{"compound": "WZrHf2N4", "space_group": "P3m1, no. 156", "method": "DFT-HSE06", "density of electronic states g(E) within roughly 0.2 eV on either side of the Fermi level [states/eV per atom]": 0.197}
{"compound": "Pb2PdLaSi", "space_group": "I4mm, no. 107", "method": "rev-vdW-DF2", "density of electronic states g(E) within roughly 0.2 eV on either side of the Fermi level [states/eV per atom]": 0.341}
{"compound": "PbZn2YMg", "space_group": "I-4m2, no. 119", "method": "r²SCAN+SOC", "density of electronic states g(E) within roughly 0.2 eV on either side of the Fermi level [states/eV per atom]": 0.232}
{"compound": "InAgPdNi", "space_group": "Pmmm, no. 47", "method": "rMS-RPBEl", "density of electronic states g(E) within roughly 0.2 eV on either side of the Fermi level [states/eV per atom]": 0.287}
{"compound": "AuPd", "space_group": "R-3m, no. 166", "method": "OFR2", "density of electronic states g(E) within roughly 0.2 eV on either side of the Fermi level [states/eV per atom]": 0.681, "average Fermi velocity [10⁵ m/s]": 4.868}
{"compound": "Zr2Cu", "space_group": "C2/m, no. 12", "method": "DFT-PBEsol", "density of electronic states g(E) within roughly 0.2 eV on either side of the Fermi level [states/eV per atom]": 0.988}
{"compound": "CuSrP", "space_group": "P63/mmc, no. 194", "system": "on the lattice of BaCuP", "method": "PBEsol+D3(BJ)", "density of electronic states g(E) within roughly 0.2 eV on either side of the Fermi level [states/eV per atom]": 0.207}
{"compound": "TaHfSi", "space_group": "Fmmm, no. 69", "method": "DFT (LDA)", "density of electronic states g(E) within roughly 0.2 eV on either side of the Fermi level [states/eV per atom]": 0.531, "energy per atom referenced to the P4/nmm structure [meV atom⁻¹]": -2.28}
{"compound": "CdRb2F6", "space_group": "Fm-3m, no. 225", "method": "WC", "remark": "doubtful: a missing or small moment may come from starting with too little spin, or none", "density of electronic states g(E) within roughly 0.2 eV on either side of the Fermi level [states/eV per atom]": 1.014}
{"compound": "Ru2ZrGe", "space_group": "Fm-3m, no. 225", "method": "vdW-DF-C09", "density of electronic states g(E) within roughly 0.2 eV on either side of the Fermi level [states/eV per atom]": 0.101}
{"compound": "ZrInGa2", "space_group": "I-4m2", "system": "on the lattice of ZrInAl2", "method": "DFT-r2SCAN", "density of electronic states g(E) within roughly 0.2 eV on either side of the Fermi level [states/eV per atom]": 0.288, "average Fermi velocity [10⁵ m/s]": 7.452, "isotropically averaged Drude plasma energy [eV]": 4.966, "in-plane Drude plasma frequency [eV]": 5.097, "c-axis unscreened plasma energy [eV]": 4.693, "bulk resistivity × MFP, directional mean [10⁻¹⁶ Ω m²]": 16.47}
{"compound": "GaCu2PSe4", "space_group": "I-42m, no. 121", "method": "DFT-r2SCAN", "density of electronic states g(E) within roughly 0.2 eV on either side of the Fermi level [states/eV per atom]": 0.195}
{"compound": "Be2Ge2BiSb3", "space_group": "C2, no. 5", "system": "on the lattice of Be2Si2BiSb3", "method": "SCAN", "density of electronic states g(E) within roughly 0.2 eV on either side of the Fermi level [states/eV per atom]": 0.024}
{"compound": "HfGe2", "space_group": "Cmcm, no. 63", "system": "-3% biaxial strain in the (010) plane", "method": "DFT-r2SCAN", "density of electronic states g(E) within roughly 0.2 eV on either side of the Fermi level [states/eV per atom]": 0.298, "energy relative to the unstrained structure [meV atom⁻¹]": 26.52, "average of the two in-plane principal stresses (tension taken as positive) [GPa]": -8.287}
{"compound": "AgRh2Ru3", "space_group": "P3m1, no. 156", "method": "MGGAC", "density of electronic states g(E) within roughly 0.2 eV on either side of the Fermi level [states/eV per atom]": 1.063}
{"compound": "Ni2W", "space_group": "Immm, no. 71", "method": "DFT-PBEsol", "density of electronic states g(E) within roughly 0.2 eV on either side of the Fermi level [states/eV per atom]": 0.600, "average Fermi velocity [10⁵ m/s]": 4.155, "Voigt–Reuss–Hill shear modulus [GPa]": 115.5, "polycrystalline Young's modulus (Hill) [GPa]": 304.6, "VRH Poisson's ratio": 0.318, "longitudinal wave speed cL in a polycrystal [km/s]": 5.587}